YInWO6 [P42nm] by DFT (r2SCAN) -> gap slope with pressure 14.5 meV/GPa, theoretical gap slope with log volume -2.63 eV, theoretical least direct gap slope with log volume -2.63 eV, hydrostatic bulk modulus 181 GPa
orthorhombic cesium hypophosphite [Pnma, orthorhombic] by DFT (r2SCAN) -> gap slope with pressure 112 meV/GPa, theoretical gap slope with log volume -1.18 eV, theoretical least direct gap slope with log volume -1.45 eV, hydrostatic bulk modulus 10.6 GPa
ZnMoF6 [C2/m] by r²SCAN+U -> gap slope with pressure -18.6 meV/GPa, theoretical gap slope with log volume 0.58 eV, theoretical least direct gap slope with log volume 0.51 eV, log moment slope with log volume 0.02, hydrostatic bulk modulus 31.3 GPa
monoclinic Rb3Zr2P5S18 [Cc, monoclinic] by r²SCAN+rVV10 -> gap slope with pressure 8.3 meV/GPa, theoretical gap slope with log volume -0.12 eV, theoretical least direct gap slope with log volume 0.09 eV, hydrostatic bulk modulus 15.0 GPa
cubic Co3MnSe4 [P-43m, cubic] by DFT (r2SCAN) -> gap slope with pressure -55.7 meV/GPa, theoretical gap slope with log volume 1.79 eV, theoretical least direct gap slope with log volume 2.89 eV, log moment slope with log volume 0.41, hydrostatic bulk modulus 32.2 GPa
tetragonal Rb2AuO2 [I4/mmm, tetragonal] by r²SCAN+rVV10 -> gap slope with pressure -11.1 meV/GPa, theoretical gap slope with log volume 0.34 eV, theoretical least direct gap slope with log volume 0.03 eV, log moment slope with log volume 0.23, hydrostatic bulk modulus 30.8 GPa
orthorhombic (H3O)LiSO4 [Pna2_1, orthorhombic] by DFT (r2SCAN) -> gap slope with pressure 76.8 meV/GPa, theoretical gap slope with log volume -2.60 eV, theoretical least direct gap slope with log volume -2.60 eV, hydrostatic bulk modulus 33.9 GPa
cubic (H3O)SbF6 [I2_13, cubic] by r²SCAN+rVV10 -> gap slope with pressure -15.7 meV/GPa, theoretical gap slope with log volume 0.41 eV, theoretical least direct gap slope with log volume -0.65 eV, hydrostatic bulk modulus 26.1 GPa
rhombohedral Na3Fe(SO4)3 [R-3, rhombohedral] by r²SCAN+U -> gap slope with pressure 21.6 meV/GPa, theoretical gap slope with log volume -0.97 eV, theoretical least direct gap slope with log volume -0.97 eV, log moment slope with log volume 0.00, hydrostatic bulk modulus 44.8 GPa
monoclinic SrGaTaO5 [C2/c, monoclinic] by DFT (r2SCAN) -> gap slope with pressure 26.5 meV/GPa, theoretical gap slope with log volume -2.94 eV, theoretical least direct gap slope with log volume -2.65 eV, hydrostatic bulk modulus 111 GPa
monoclinic YMo2SbO9 [C2/c, monoclinic] by DFT (r2SCAN) -> gap slope with pressure -37.2 meV/GPa, theoretical gap slope with log volume 1.89 eV, theoretical least direct gap slope with log volume 1.98 eV, hydrostatic bulk modulus 50.9 GPa
orthorhombic BaPd3F9 [C222_1, orthorhombic] by DFT (r2SCAN) -> gap slope with pressure 8.2 meV/GPa, theoretical gap slope with log volume -0.29 eV, theoretical least direct gap slope with log volume -0.81 eV, log moment slope with log volume -0.27, hydrostatic bulk modulus 35.6 GPa
orthorhombic Nd2Cu2O5 [Pbam, orthorhombic] by DFT (r2SCAN) (remark: 4f levels left out; 4f moments left out) -> gap slope with pressure -4.6 meV/GPa, theoretical gap slope with log volume 0.65 eV, theoretical least direct gap slope with log volume 0.75 eV, log moment slope with log volume 0.38, hydrostatic bulk modulus 142 GPa
Ba2AgScO4 [P4/mmm] by DFT (r2SCAN) -> gap slope with pressure -10.3 meV/GPa, theoretical gap slope with log volume 0.94 eV, theoretical least direct gap slope with log volume -0.42 eV, hydrostatic bulk modulus 91.2 GPa
AgAlGe2O6 [C2/c] by DFT (r2SCAN) -> gap slope with pressure -44.6 meV/GPa, theoretical gap slope with log volume 2.11 eV, hydrostatic bulk modulus 47.3 GPa
monoclinic Ba2BiNbO6 [C2/m, monoclinic] by DFT (r2SCAN) -> gap slope with pressure -29.0 meV/GPa, theoretical gap slope with log volume 3.87 eV, theoretical least direct gap slope with log volume 3.85 eV, hydrostatic bulk modulus 133 GPa